{"compound": "amorphous Ga2O3", "system": "Ga atom (neighbours O at 1.83 and 1.91 Å; H at 1.56 Å; nearest metal Ga at 2.70 Å; 1.12 Å from the defect) at an O vacancy holding one H (charge 0; as H on metal; the missing O was bonded to 3 Ga; nearest metals Ga at 1.1 Å, Ga at 1.8 Å, Ga at 3.0 Å, Ga at 3.5 Å and Ga at 3.7 Å)", "method": "LAK on r²SCAN geometries", "remark": "not checked against measurements; a learned potential made the glass; the isotropic part lacks core polarization; this form is never the stable one in HSE06", "isotropic ⁶⁹Ga hyperfine coupling [MHz]": 33.0, "principal ⁶⁹Ga hyperfine value (smallest in size) [MHz]": -43.0, "principal ⁶⁹Ga hyperfine value (middle in size) [MHz]": -47.0, "principal ⁶⁹Ga hyperfine value (largest in size) [MHz]": 190}
{"compound": "Cu(100) (clean surface)", "system": "ordered monolayer of the phosphonic acid C18H39O3P (R-PO(OH)2 → RPO3H* + ½ H2, R = octadecyl), 5.26 molecules per nm², 2 per cell", "method": "BEEF-vdW on rev-vdW-DF2 geometries", "remark": "not checked against measurements; a proton has passed between the heads, so the equation gives their average form", "reaction energy per molecule (from the uncoated surface and the gas, negative if favourable) [eV]": -2.25}
{"compound": "reaction SiH2Cl2* → SiHCl2* + H* on Si-terminated CoSi2(111) precovered with 5.4 SiCl per nm²", "system": "1.12 nm² cell", "method": "optB88-vdW//rev-vdW-DF2", "remark": "the same calculation in rev-vdW-DF2 missed its lab check on clean surfaces' barriers", "activation barrier from the adsorbed reactant [eV]": 0.87, "reverse activation barrier from the separately adsorbed products [eV]": 1.04, "energy of the transition state relative to the gas-phase reactant [eV]": 0.20}
{"compound": "reaction Ru(hfac)* → Ru(CF3C(O)CC(CF3)O)* + H* on Ru(0001)", "system": "hfac: hexafluoroacetylacetonate", "method": "r²SCAN+rVV10//rev-vdW-DF2", "remark": "this method puts whole depositions too far uphill", "reaction energy (each species adsorbed separately) [eV]": -0.18}